First-principles data

r²SCAN predicts that BaRh4Al2As2 (#139) has a volume of 17.8 A^3/atom. r2SCAN+rVV10 gives 2H-YCuO2 (P63/mmc) a magnetic moment per atom of 0.00 μB/atom. r²SCAN predicts that the (012) surface of Ir2Si (Pnma) has a γ_surf of 2.26 J/m2. r²SCAN gives ThPoO (P4/nmm) a ΔEf of -2.74 eV per atom. r2SCAN+rVV10 gives LiMo4B4 (#115) (remark: the magnetic order is undecided) a magnetic moment per atom of 0.00 μB/atom. r²SCAN gives KIr2Si2 (#139) a calculated band-gap energy of 0.00 eV. PBEsol predicts that structure 446801 of MgO in the −1 charge state after incorporation of 1 B, 1 O and 2 H and removal of 2 Mg has an E − E_start of -1.22 eV. band alignment in G0W0 (on r2SCAN's bands) gives the Si2O3Cl2 (0001) surface (#150) a quasiparticle ionisation energy (IE) from G_0W_0 of 10.80 eV and an E_vac − E_CBM (G0W0, most stable face) of 1.18 eV. r2SCAN+rVV10 gives the MgZn2F6 (10-11) surface (#162) an electron affinity (semilocal DFT) of 3.80 eV and a semilocal ionisation potential IP = E_vac − EV of 9.08 eV. GGA-PBE gives the Sr5Al9 (0001) surface (#166) a γ_surf of 0.57 J/m2. r²SCAN predicts that ZrIrGe (#62) (no spin) has a ΔEf of -0.93 eV per atom. r²SCAN predicts that KNaSiF6 (F-43m) has a ΔEf of -3.37 eV per atom.